compound & system & functional & remark & E_f(ε) − E_f(0) for charge state q = +1 with EF at the VBM, biaxial strain ε = -2% in the (001) plane, most favorable orientation [meV] & E_f(ε) − E_f(0) for charge state q = +1 with EF at the VBM, biaxial strain ε = +2% in the (001) plane, most favorable orientation [meV] & ΔE_form (-1% strain, uniaxial stress ∥ [110], q = +1, EF at VBM, most stable orientation) [meV] & ΔE_form (+1% strain, uniaxial stress ∥ [110], q = +1, EF at VBM, most stable orientation) [meV] \\
\hline
diamond cubic elemental silicon & substitutional technetium dopant, lowest formation energy configuration for each q & DFT-HSE06 & a charge isn't stable at this strain & 114 & 100 & 80 & 25 \\